Computed values

Ru at the Σ3 (112)[1-10] symmetric tilt grain boundary (coherent twin) in bcc Mo, 1.37 solute atoms per nm²
functional: PBEsol
remark: the same calculation in r2SCAN missed its lab check
lowest segregation energy E<sub>seg</sub>,min with respect to the most stable solute site in bulk Mo (negative if bound): -0.42 eV

the gas-phase ion-pair formation e⁻ + InEtCl2 → InEtCl⁺ + Cl⁻ + e⁻
functional: ωB97M-V//ωB97X-D3(BJ)
remark: not checked against measurements
thermochemical threshold E<sub>th</sub>(0 K): 7.17 eV

*CH<sub>3</sub>C(CH<sub>3</sub>)NCHCH → *CH<sub>3</sub>CCH<sub>3</sub> + *CHCHN on the Si-terminated (111) facet of NiSi<sub>2</sub>
functional: r2SCAN+rVV10//rev-vdW-DF2
remark: not checked against measurements
reaction energy relative to isolated adsorbed species, without coadsorbate interactions: 0.42 eV

amorphous indium gallium oxide with an atomic In:Ga ratio of 1:1, Ga atom (bonded to 5 O; to 4 O without the defect; 2.58 Å from the defect) at interstitial H (charge -1; as H on metal; nearest metals In at 1.9 Å, In at 2.0 Å, Ga at 2.6 Å, In at 2.9 Å and Ga at 3.4 Å)
functional: LAK on r2SCAN geometries
remark: such values missed their lab check; a learned potential made the glass; usually not the lowest form at this charge; includes a lasting rearrangement of the glass
⁷¹Ga quadrupole coupling constant (C_Q): -9.9 MHz